compound & symmetry & case & method & remark & result \\
\hline
AlH(CH$_3$)$_2$ on Al-terminated Ni$_2$Al$_3$(10$\bar{1}$1) & - & - & rev-vdW-DF2 & - & shortest bond between an Al atom of the adsorbate and an Al atom of the surface 2.65 Å; nearest-neighbour H_ads–Al_surf distance 1.69 Å; adsorbate Al–C bond length 1.98 Å; adsorbate Al–H bond length 1.82 Å \\
hexagonal gallium(III) nitride & - & complex formed by substitutional manganese on the gallium site and a gallium-site vacancy, charge +1, spin 2, about C1 symmetry, nucleus: Ga with 4 N at 1.93 to 1.97 Å, 6.1 Å from the atom with the most spin & DD-PBE0 on HSE06 geometries & a state with opposed spins is lower; the ground state is unsure & ⁶⁹Ga nuclear quadrupole coupling eQV_zz/h 14.5 MHz; net unpaired spin inside the atomic Voronoi polyhedron -0.006 electrons \\
clean Si(001)-2×1, with its top layer of Sb & - & neutral Bi atom on Si's site, 2.36 nm² cell & RPBE//r²SCAN+rVV10 & r2SCAN+rVV10 missed its lab check; includes a rearrangement of the surface & segregation energy from the ninth to the second atomic layer, negative if favourable -0.61 eV; energy of the atom in the third layer under a dimer row relative to the ninth layer 0.18 eV; segregation energy from layer 9 to layer 4 (beneath a dimer row), negative if favorable 0.14 eV \\
hydrolytic cleavage of the Ge–O bond in a Ge(OH)$_3$-OSiH$_3$ cluster representing the oxide of SiGe in water & - & 1 further explicit water, in pure water, associative path & ωB97M-V/C-PCM//B3LYP-D4 & this method missed its lab check & Gibbs free energy of activation ΔG‡ at 25 °C for the greatest climb from the reactants or any previously reached minimum 79.0 kJ mol⁻¹; log10 k (Eyring, per bond, k in s⁻¹, 25 °C, pure water) -1.0 \\
Mn substituting for Cu at the coincidence interface of Al-terminated θ-CuAl$_2$(001) with Ta-terminated WC-type TaN(0001) & - & substituting for Cu 3.0 Å from the interface plane, one solute atom per 1.08 nm², matched at 3:15 surface cells, rotated by 15°, TaN strained by 0.1% and -3.7% & DFT-r2SCAN & not checked against measurements; an idealized interface, with no sites tried inside the TaN & segregation energy relative to a substitutional site in bulk CuAl$_2$ (negative = favorable segregation) 0.17 eV \\
Te-site-doped 2H-MoTe$_2$ (P63/mmc) with an atomic ratio Sb/(Te + Sb) of 1% (2.6×10²⁰ cm⁻³) & - & bulk layered crystal, periodic array of neutral dopants, at the undoped r2SCAN+rVV10 lattice, no spin-orbit coupling & LAK on r²SCAN+rVV10 geometries & not checked against measurements & free-hole count per dopant 1 \\
α-AlF3(01-12) at its sixfold site & - & ligand transfer F* + Ga(CH3)3 → CH3* + GaF(CH3)2, which hands CH3 to a top Al atom (originally bonded to 6 F), 1.92 nm² cell & r²SCAN+rVV10 & not checked against measurements & reactant adsorption energy before reaction (negative means binding) -1.49 eV; E$_{rxn}$, isolated reactants to isolated products 0.75 eV; energy of reaction from the isolated reactants to the adsorbed products, without desorption -1.60 eV; ΔE$_{des}$ of the gaseous product 2.35 eV \\
hydroxylated α-Al$_2$O$_3$ (0001) facet with bridge-bonded OH at a surface concentration of 15.3/nm² & - & C atom (in a molecule with no bond to the surface; bonded to 3 H and N; one of 6 alike) of intact adsorbed ZrCp(NMe2)3, coverage 0.73 per nm² & r²SCAN on r²SCAN+rVV10 geometries & - & ground-state partial charge on C from Bader analysis 0.37 e; q$_{Bader}$(C) with the core hole (hole charge included) -0.76 e; extra electrons in the adsorbate's Bader volumes with the core hole relative to the ground state (overestimate of charge transfer) 0.07; CLS_max − CLS_min for C 1s over like atoms (initial state) 0.38 eV \\
titanium disilicide (TiSi$_2$) & No. 70 & randomly distributed substitutional Zr on Ti sites, 11.9 per 100 lattice sites, or 36% of the Ti sites, atoms at rest, averaged over directions & r²SCAN + Kubo-Greenwood on PBEsol geometries & the extrapolation to zero broadening is over 20% unsure; may be somewhat high, as the method gives the perfect crystal a resistivity too & ρ$_{res}$ 4.4 μΩ cm; ratio of residual resistivity ρ$_0$ to defect content 0.37 μΩ cm per % of sites \\
dissociation of adsorbed SiHCl$_3$ into SiHCl$_2$* and Cl* on Si-terminated Mo$_3$Si(110) bearing 3.7 N(CH$_3$)$_2$ per nm² & - & 1.35 nm² cell & harmonic transition-state theory on optB88-vdW//rev-vdW-DF2 & the same calculation in rev-vdW-DF2 missed its lab check on clean surfaces' barriers; the barrier may be too high, as the path starts above the reactants' lowest state; the search may have missed a lower arrangement of the layer; a lower path may have been missed; DFT didn't follow the whole path & log10 of the forward rate coefficient in s⁻¹ at 200 °C -0.8; log10 of the forward rate coefficient in s⁻¹ at 300 °C 1.3; log10 of the forward rate coefficient in s⁻¹ at 400 °C 2.8; log10 of the reactive sticking probability at 300 °C, assuming no blocking by the layer -10.8 \\
non-crystalline Zn$_2$SiO$_4$ & - & reaction Si-O + CH3OH → Si-OCH3 + H-O of one molecule with one Si-O bond, at one 1.66 Å bond picked as typical, with the attacked Si bonded to 4 O, and the leaving O to 2 Si and 1 Zn at angles of 120° and 121° to the bond & transition-state theory on r²SCAN+rVV10 & not checked against measurements; a learned potential made the glass; other bonds change too; may be several orders of magnitude too high; the search is unsure in glasses with a metal; includes a lasting rearrangement of the glass; a higher saddle may lie on the way; no tunnelling or back reaction & common logarithm of the rate per bond in s⁻¹ at sorption equilibrium with 1 bar of gas at 25 °C -51.6 \\
Sb_n (n = 2) on O-precovered Mo(110) (½ ML O in threefold hollows, 2×1 periodicity) & - & lowest form found, including any reaction with the surface & r²SCAN+rVV10 & this method missed its lab check; it reacts with the surface, and a lower structure may well be missing & energy gain per atom on clustering of isolated adatoms (positive if clustering is favourable) 0.28 eV; E$_b$ = (E$_{slab}$ + n E$_{atom}$ − E$_{cluster}$/slab)/n 3.58 eV \\
bixbyite indium sesquioxide & - & substitutional yttrium on the indium site, on the In site with 6 O neighbours at a mean 2.19 Å, net spin 1 μB at charge +1 and 0 μB at charge 0 & DFT-HSE06 & the host also self-traps holes; from an extrapolated curve; such barriers missed their lab check, and real ones can be far lower & classical h⁺ capture barrier (CCD curve crossing, q$_{initial}$ = 0) 0.15 eV; ΔE$_b$ for h⁺ capture (Marcus), initial charge state 0 0.19 eV \\
NiSi2 & Fm-3m & H migration by the interstitial mechanism, at the highest saddle for diffusion in three dimensions, H next to 2 Si and 2 Ni & DFT-r2SCAN & - & nearest H–Si separation 1.63 Å; nearest H–Ni separation 1.86 Å; H offset from the nearest ideal Si position 1.35 Å; H hop length 0.69 Å \\
F at an O vacancy near the interface of HfO$_2$/SiO$_2$ on Si(001) (structural model 2) & - & 0.0 Å into the Si from interface 1, the upper (001) face of Si against SiO2 & DFT-r2SCAN & one site in one model; a metastable level in HSE06; the same calculation in HSE06 missed its lab check & E$_t$ − E$_v$ (+1/0), Si 0.71 eV; E$_t$ − E$_v$ (0/-1), Si 0.41 eV \\
gaseous Co(iPr-amd)2 & - & name: bis(N,N'-diisopropylacetamidinato)cobalt & binary-encounter-Bethe (BEB) theory on Hartree-Fock orbitals with an ωB97M-V threshold & not checked against measurements; its ionization threshold is unsure & total EI cross section (50 eV) 47.0 Å²; total EI cross section (70 eV) 50.7 Å²; total EI cross section (100 eV) 50.1 Å²; total EI cross section (200 eV) 40.8 Å²; total EI cross section (500 eV) 24.4 Å²; total EI cross section (1000 eV) 15.0 Å² \\